Computed values

vacant oxygen site near the boundary between amorphous SiO2 and the (-201) face of β-phase Ga2O3, 1.0 Å into β-Ga2O3 from interface 1 by HISS (remark: one site in one model; the same calculation in HSE06 missed its lab check) => thermodynamic transition level ε(+2/0) relative to the β-Ga2O3 VBM 3.13 eV